Compound, Space group, Case, Functional, Remark, Result
Hf6PtGe2, P31m, -, DFT (r2SCAN), -, density of states N(E) averaged over approximately E_F ± 0.4 eV 0.785 states/eV per atom
NbCuSn, Pnma, -, WC, -, density of states N(E) averaged over approximately E_F ± 0.4 eV 0.339 states/eV per atom
CrIr2Pd, R-3m, "(10-10) surface plane, t_film = 7.7 Å", hybrid DFT (HSE06), doubtful: it includes the strain energy of another functional's geometry, surface energy σ 2.5 J/m^2
L12 Pt3In, -, "substitutional gold impurity at the platinum site, site fraction 1/24", hybrid DFT (HSE06), doubtful: it includes the strain energy of another functional's geometry, substitution energy 0.4 eV
HfCo4Ag, F-43m, "Cu substituting for Ag, 1 in 4", r²SCAN+rVV10, -, substitution energy -0.2 eV
ThOI2, R3m, -, TASK, -, hole effective mass m_h* harmonically averaged over directions 0.572 m_0
In2PSb, Amm2, -, DFT-PBEsol, -, lattice constant a 17.41 angstrom; cell length b 5.761 angstrom; unit cell dimension c 5.853 angstrom; mass density 6.491 g/cm³; average nearest-neighbor distance 2.721 angstrom; shortest nearest-neighbor distance 2.568 angstrom
V2GaC MAX phase, -, "(10-10) surface plane, t_film = 5.0 Å", DFT (r2SCAN), -, average nearest-neighbor distance 2.153 angstrom; geometric slab thickness excluding atomic radii 6.222 angstrom; shortest nearest-neighbor distance 1.985 angstrom
Bi2Sb4SeTe8, Cm, "ultrathin sheet, 1 layer thick", rVV10, -, cleaving energy 0.4 J/m^2
Co2AgAl3, P4/mmm, "(110) surface plane, t_film = 10.0 Å", DFT (LDA), doubtful: it includes the strain energy of another functional's geometry, surface energy σ 2.0 J/m^2
Rh4Zn3Sb, I4/mmm, -, DFT-PBEsol, -, density of states N(E) averaged over approximately E_F ± 0.2 eV 0.213 states/eV per atom; G_Hill 85.38 GPa; Young's modulus (Voigt–Reuss–Hill average) 224.1 GPa; elastic modulus C11 328.9 GPa; elastic modulus C12 117.0 GPa; elastic modulus C13 152.0 GPa
Na, Im-3m, -, DFT-PBEsol, -, density of states N(E) averaged over approximately E_F ± 0.2 eV 0.457 states/eV per atom; mean magnitude of the group velocity on the Fermi surface 10.70 10⁵ m/s
Ti4GaGe7, C2, "substitutional silicon impurity at the germanium site (site 1 of 5), site fraction 1/28", WC, doubtful: it includes the strain energy of another functional's geometry, substitution energy -0.1 eV
La3Pt7Ag2, C2/m, "substitutional gold impurity at the silver site, site fraction 1/6", DFT-PBEsol, -, density of states N(E) averaged over approximately E_F ± 0.4 eV 0.560 states/eV per atom
IrPtPd2Ge4, Pm, -, LAK, -, calculated band gap E_g 0.0 eV
In4Ga2P3As3, Pm, "substitutional zinc impurity at the gallium site (next to 1 As and 3 P), site fraction 1/4", N12, -, substitution energy 0.7 eV